compound, symmetry, functional, result
VS, Pnma, PBEsol+DMFT, largest local d moment surviving at long times in the paramagnet 0.442 Bohr magnetons; largest unscreened (instantaneous) d-shell local moment 1.899 Bohr magnetons; m*/m_band 1.529
RhCo₈S₈, I4/mmm, PBEsol+DMFT, largest local d moment surviving at long times in the paramagnet 0.139 Bohr magnetons; largest unscreened (instantaneous) d-shell local moment 1.456 Bohr magnetons